DFT results

| Crystal | Space group | System | Theory | Average distance from each atom to its closest neighbor [Å] | Vertical distance between the film's topmost and bottommost nuclei [Å] | Shortest nearest-neighbor distance [Å] |
|---|---|---|---|---|---|---|
| Ag1 O8 P3(110) slab | C2/m | film thickness 4.1 Å | DFT-HSE06 | 1.602 | 2.737 | 1.477 |